Calculated properties

Formula  Method  Remark  Thermochemical threshold energy at 0 K [eV]
gas-phase dissociative electron attachment e⁻ + V(NtBu)H3 → V(NtBu)H2⁻ + H  r²SCAN-D4//ωB97X-D3(BJ)  not checked against measurements  1.02
gas-phase dissociative ionization e⁻ + La(SiMe3)Cl2 → LaCl2 + SiMe3⁺ + 2 e⁻  B2GP-PLYP-D3(BJ)//ωB97X-D3(BJ)  not checked against measurements  8.53
the gas-phase dissociative ionization e⁻ + MgCp(CF3) → Mg(CF3) + Cp⁺ + 2 e⁻  B2GP-PLYP-D3(BJ)//ωB97X-D3(BJ)  not checked against measurements  11.83
dissociative electron capture by gaseous TaCl4(OH) to form the TaCl4⁻ anion and neutral OH  CCSD(T)//ωB97X-D3(BJ)  not checked against measurements; a ground state's spin is unsure  2.56
the gas-phase dissociative ionization e⁻ + MnCp(CO)2(N2) → Mn(CO)2(N2) + Cp⁺ + 2 e⁻  r²SCAN-D4//ωB97X-D3(BJ)  the double hybrid and the other functionals disagree  12.61
gas-phase ion-pair formation e⁻ + CoEt(CO)4 → Co(CO)4⁻ + C2H5⁺ + e⁻  ωB97M-V//ωB97X-D3(BJ)  not checked against measurements; the double hybrid and the other functionals disagree  7.18
gas-phase dissociative electron attachment e⁻ + Sc(OH)(OiPr)2 → Sc(OiPr)2⁻ + OH  PBE0-D3(BJ)//ωB97X-D3(BJ)  not checked against measurements  4.64
ScCl2⁺ + NiPr2 + 2e⁻ channel in electron ionization of gas-phase ScCl2(NiPr2)  B2GP-PLYP-D3(BJ)//ωB97X-D3(BJ)  not checked against measurements  11.29
the gas-phase dissociative electron attachment e⁻ + MnCp(OH) → Mn(OH) + Cp⁻  CCSD(T)//ωB97X-D3(BJ)  not checked against measurements  1.58
the gas-phase dissociative ionization e⁻ + SeMe(NiPr2) → Se(NiPr2)⁺ + CH3 + 2 e⁻  ωB97M-V//ωB97X-D3(BJ)  not checked against measurements  9.48
gas-phase dissociative ionization e⁻ + Mo(CO)(PMe3) → Mo(CO) + PMe3⁺ + 2 e⁻  CCSD(T)//ωB97X-D3(BJ)  not checked against measurements; some of this molecule's thresholds have a large triples correction  9.59
gas-phase dissociative electron attachment e⁻ + MnCp(CO)2(NH3) → MnCp(CO)(NH3)⁻ (as loosely held pieces) + CO  r²SCAN-D4//ωB97X-D3(BJ)  not checked against measurements; the double hybrid and the other functionals disagree  1.69